{"compound": "cubic OsAl", "space_group": "Pm3̄m", "system": "isolated [100] nanowire with a diameter of 1.17 nm, made, 24 atoms per repeat, as Al12Os12", "method": "r²SCAN", "bond deficit of the ideal cut normalised to the bulk bond count (r_cut = 3.12 Å) [%]": 22, "ratio of undercoordinated to total atoms N_uc/N_tot for the ideal bulk truncation [%]": 67}